First-principles data

## a-InGaZnO4 (cooling rate 270 K/ps), O atom (bonded to 1 In and 2 Ga at 1.80 to 2.16 Å), quenched sample no. 5, free of defects
r2SCAN with semicore states results
remark: such values missed their lab check; a learned potential made the glass
¹⁷O QCC (C_Q): 4.62 MHz